## Pb6S3SeTe2 in C2/m, No. 12, +3.6% shear deformation between [010] and [100]
r²SCAN results
lowest optical phonon frequency at Γ (imaginary shown as negative): -42.09 cm-1

## Zr2TiS2Se4 in P3m1, No. 156
r2SCAN+rVV10 results
remark: without LO-TO splitting
highest phonon wavenumber at q = 0 (without LO–TO splitting): 332 cm-1

## Y3Co2Ga in P4/mmm, -1.5% biaxial strain in the (001) plane
GGA-PBEsol results
remark: doubtful
total magnetic moment per atom: 0.16 μ_B/atom

## NiAl2 in P21/m, No. 11
GGA-PBEsol results
atomic volume: 13.3 Å³/atom

## Sn2Pb3Se6 in C2
GGA-PBEsol results
lowest optical phonon frequency at Γ (imaginary shown as negative): 37.57 cm-1

## TiZnIn2 in P4/mmm, No. 123
WC results
formation enthalpy: -0.15 eV/atom

## RbLuO2 in P63/mmc, No. 194
PBEsol0 results
calculated direct gap Eg,dir: 5.753 eV

## Mo2Co3Ni in P-6m2, No. 187
PBEsol+DMFT results
largest lasting magnetic moment of any d shell in the paramagnetic regime: 0.520 μ_B
largest unscreened (instantaneous) d-shell local moment: 1.758 μ_B
effective mass enhancement: 1.834